the orthorhombic Al1 Cu1 F6 K1 (101) surface (space group Pnma) (F termination above Cu and K, from the bulk band edges) was studied in HSE06 hybrid DFT, where its VBM depth below vacuum equals 8.30 eV.
the orthorhombic Cu1 S1 Sc1 Sr1 Te2 (130) surface (space group Cmcm) (Cu termination above SrS, from the bulk band edges) was studied in r2SCAN meta-GGA, where its VBM depth below vacuum equals 4.28 eV.
the cubic Bi13 O20 (100) surface (space group I23) (2 O termination above 4 Bi, from the bulk band edges) was studied in r2SCAN meta-GGA, where its VBM depth below vacuum equals 4.96 eV.
Within r²SCAN+rVV10, the monoclinic Al2 Ba3 Se6 (11-1) surface (space group C2/c) (Se termination above Ba, from the bulk band edges) is found to have a VBM depth below vacuum of 5.09 eV.
Within r²SCAN+rVV10, the orthorhombic Hg1 Mg3 Se4 (110) surface (space group Pmn21) (MgSe termination above MgSe and MgSe, from the bulk band edges) is found to have a VBM depth below vacuum of 6.19 eV.
the orthorhombic Al2 As6 Sr5 (110) surface (space group Pbam) (a half layer of Sr termination above Al, from the bulk band edges) was studied in r²SCAN+rVV10, where its VBM depth below vacuum equals 3.28 eV.
the monoclinic Ca3 Cu1 Ir1 O6 (110) surface (space group C2/c) (CaO termination above O, from the bulk band edges) was studied in r2SCAN meta-GGA, where its VBM depth below vacuum equals 3.80 eV.
The (010) surface of Cd(H2PO3)2·H2O (space group P-1) (ending in H over O, from the bulk band edges) was studied in r²SCAN+rVV10, where its VBM depth below vacuum equals 8.14 eV.
Within r2SCAN meta-GGA, the tetragonal Al4 C2 S1 Se1 (110) surface (space group I-4) (Al termination above CS, from the bulk band edges) is found to have a VBM depth below vacuum of 5.71 eV.
Within HSE06 hybrid DFT, the tetragonal Bi1 Mn1 O6 Sn1 (210) surface (space group P42nm) (4 O termination above O, BiMnSnO (out of BiMnSnO2) and 3 O, from the bulk band edges) is found to have a VBM depth below vacuum of 6.89 eV.
Within HSE06 hybrid DFT, the tetragonal As4 Si1 Sn1 Zn2 (001) surface (space group I-4) (a half layer of As termination above ZnSn, from the bulk band edges) is found to have a VBM depth below vacuum of 5.31 eV.
the hexagonal C3 Eu4 I3 Li1 N6 (10-10) surface (space group P63/mmc) (I termination above 2 Eu, from the bulk band edges) was studied in r2SCAN meta-GGA, where its VBM depth below vacuum equals 2.00 eV.
the trigonal As2 O6 Sr1 (11-20) surface (space group P-31m) (2 O termination above O, from the bulk band edges) was studied in r2SCAN meta-GGA, where its VBM depth below vacuum equals 8.02 eV.
Within r2SCAN meta-GGA, the orthorhombic Ba4 O10 Ru3 (021) surface (space group Cmce) (Ba termination above BaO, from the bulk band edges) is found to have a VBM depth below vacuum of 2.60 eV.
The (101) surface of Ag2InGaS4 (space group I-4) (ending in S over Ga, from the bulk band edges) was studied in r2SCAN meta-GGA, where its VBM depth below vacuum equals 6.09 eV.
Within r²SCAN+rVV10, the monoclinic Ge5 Se1 Te4 (101) surface (space group C2/m) (Ge5 Se1 Te4 termination above Ge5 Se1 Te4, from the bulk band edges) is found to have a VBM depth below vacuum of 4.07 eV.
Within r2SCAN meta-GGA, the orthorhombic Mg2 O1 Se1 (100) surface (space group Pmmn) (Mg2 O1 Se1 termination above Mg2 O1 Se1, from the bulk band edges) is found to have a VBM depth below vacuum of 5.27 eV.
the triclinic As1 Bi1 Ni1 O5 (001) surface (space group P-1) (a half layer of BiO termination above a half layer of BiO and O, from the bulk band edges) was studied in HSE06 hybrid DFT, where its VBM depth below vacuum equals 6.09 eV.
Within r²SCAN+U, the hexagonal Co1 K1 O9 P3 (11-20) surface (space group P-6c2) (2 O (out of 5 O) termination above a half layer of P2O4, O, P, 3 O (out of 5 O) and P, from the bulk band edges) is found to have a VBM depth below vacuum of 6.27 eV.
the orthorhombic Dy3 Ga1 S6 (110) surface (space group Cmc21) (S termination above Dy, S and S, from the bulk band edges) was studied in r2SCAN meta-GGA (remark: 4f levels left out), where its VBM depth below vacuum equals 6.06 eV.
Within r2SCAN meta-GGA, the tetragonal Ba1 La2 O5 Pt1 (100) surface (space group P4/mbm) (La termination above 2 O, from the bulk band edges) (remark: The ionisation energy lies outside the usual range, so it may be wrong) is found to have a VBM depth below vacuum of 1.45 eV.
the orthorhombic As4 Ba5 (001) surface (space group Cmce) (2 Ba termination above As, from the bulk band edges) was studied in HSE06 hybrid DFT, where its VBM depth below vacuum equals 2.17 eV.
the cubic Ge3 O8 Zn2 (110) surface (space group P4332) (a half layer of Ge2O4 termination above 2 O, from the bulk band edges) was studied in r2SCAN meta-GGA, where its VBM depth below vacuum equals 8.34 eV.
Within HSE06 hybrid DFT, the (001) surface of SmTiO3Cl (space group C2/m) (ending in Cl over Sm, from the bulk band edges) (remark: 4f levels left out) is found to have a VBM depth below vacuum of 8.30 eV.
Within HSE06 hybrid DFT, the (110) surface of HgBeS2 (space group Pna21) (ending in BeS over BeS, from the bulk band edges) is found to have a VBM depth below vacuum of 6.69 eV.
the orthorhombic Ca2 Ge1 S4 (110) surface (space group Pnma) (S termination above S, from the bulk band edges) was studied in HSE06 hybrid DFT, where its VBM depth below vacuum equals 7.36 eV.
Within HSE06 hybrid DFT, the monoclinic C6 Co1 Cs2 N6 Rb1 (001) surface (space group P21/c) (a half layer of Cs2N2 termination above C, from the bulk band edges) is found to have a VBM depth below vacuum of 7.66 eV.
the monoclinic K1 P3 Si2 (001) surface (space group C2/c) (P termination above K, from the bulk band edges) was studied in r2SCAN meta-GGA, where its VBM depth below vacuum equals 4.48 eV.
Within r2SCAN meta-GGA, the orthorhombic calcium metagermanate perovskite (120) surface (O termination above O and Ca2Ge2O2, from the bulk band edges) is found to have a VBM depth below vacuum of 7.20 eV.
the monoclinic O3 Sn1 Ti1 (100) surface (space group P21/m) (Sn termination above O, from the bulk band edges) was studied in HSE06 hybrid DFT, where its VBM depth below vacuum equals 5.58 eV.
Within HSE06 hybrid DFT, the monoclinic Al1 Ca2 O6 Sb1 (001) surface (space group P21/c) (2 O termination above AlSb, from the bulk band edges) is found to have a VBM depth below vacuum of 7.43 eV.
Within r2SCAN meta-GGA, the orthorhombic Ge1 Mn2 S4 (110) surface (space group Pnma) (a half layer of Mn termination above 2 S, GeS2, Mn, a half layer of Mn and Mn, from the bulk band edges) is found to have a VBM depth below vacuum of 4.08 eV.